DFT results

Calculations on a complex of a N substitutional on O and a Ga antisite on the Zn site in ZnGaInO4 (space group No. 10) (with its cations ordered, in its lowest form at each charge) with DD-r2SCAN (remark: not checked against measurements) yield a relaxation volume (charge 0) of -0.7 Å³, a slope of the formation energy with tensile biaxial strain in the (001) plane (charge 0) of 40 meV/% and a slope of the formation energy with tensile strain under uniaxial stress along [100] (charge 0) of 14 meV/%.